{"formula": "Ni", "sg": "Fm-3m", "case": "close-packed B-type step (triangular microfacet) on the (111) surface, unreconstructed, one layer high, from the vicinal (553) surface with terraces 9.2 Å wide", "xc": "PBEsol", "remark": "such dipoles came out smaller than the few measured ones", "dipole moment per step-edge period μ_step (positive for a work function decrease) [D]": 0.165}
{"formula": "Pt", "sg": "Fm-3m", "case": "step along [011] on the (100) surface, unreconstructed, one layer high, from the vicinal (7 -1 1) surface with terraces 9.7 Å wide", "xc": "r²SCAN+rVV10 on rescaled PBEsol geometries", "remark": "such dipoles came out smaller than the few measured ones", "dipole moment per step-edge period μ_step (positive for a work function decrease) [D]": 0.063}
{"formula": "NiSi2", "case": "[11-2]-oriented open step edge on the (111) face, fluorite structure, unreconstructed, terrace ending in a whole Si-Ni-Si layer, one layer high, from the vicinal (597) surface with terraces 13.3 Å wide, lowest-energy edge termination in PBEsol at midway chemical potentials, whose least coordinated atom is Si with 5 neighbours, stoichiometric", "xc": "RPBE on rescaled PBEsol geometries", "remark": "such dipoles came out smaller than the few measured ones", "dipole moment per step-edge period μ_step (positive for a work function decrease) [D]": -0.371}
{"formula": "Co", "sg": "P63/mmc", "case": "step running along [1-210] that results from misorientation towards (10-10) on the (10-11) surface, unreconstructed, terrace ending in a close pair of planes, one layer high, from the vicinal (40-43) surface with terraces 17.0 Å wide, second lowest-energy edge termination in PBEsol, whose least coordinated atom is Co with 6 neighbours", "xc": "LDA on rescaled PBEsol geometries", "remark": "such dipoles came out smaller than the few measured ones", "dipole moment per step-edge period μ_step (positive for a work function decrease) [D]": 0.218}
{"formula": "Ir", "sg": "Fm-3m", "case": "[001] step on the (110) surface, unreconstructed, one layer high, from the vicinal (430) surface with terraces 9.5 Å wide", "xc": "PBEsol", "remark": "rough, as it depends on the slab's thickness; such dipoles came out smaller than the few measured ones", "dipole moment per step-edge period μ_step (positive for a work function decrease) [D]": 0.018}